Simulation summary

Nd4Ni5Ga3 (Pm) by PBE (remark: 4f moments left out) => net spin moment 0.00 Bohr magnetons per atom
Rb2LiCuBr4 (Fddd) by PBE => net spin moment 0.00 Bohr magnetons per atom